HSE06, as a correction to r2SCAN predicts that the (100) GaGeAsO<sub>6</sub> surface (P4<sub>2</sub>nm) has an ionisation energy by HSE06 of 9.51 eV and an electron affinity by HSE06 of 6.31 eV.
HSE06, as a correction to r2SCAN+rVV10 gives the (0001) Dy<sub>3</sub>CdO<sub>2</sub>(BH<sub>4</sub>)<sub>2</sub>Br<sub>4</sub>F surface (P3) (against: GaAs) (remark: 4f levels left out) an ionisation energy by HSE06 of 7.94 eV and an electron affinity by HSE06 of 3.25 eV.
HSE06, as a correction to r2SCAN+rVV10 gives the (010) Sc<sub>2</sub>Cr<sub>3</sub>O<sub>12</sub> surface (Fmm2) an ionisation energy by HSE06 of 9.76 eV and an electron affinity by HSE06 at the most stable face of 6.87 eV.
HSE06, as a correction to r2SCAN+rVV10 gives the (001) surface of Ga(NH2)F2 (Pnma) (against: InP) an ionisation energy by HSE06 of 9.37 eV and an electron affinity by HSE06 of 2.78 eV.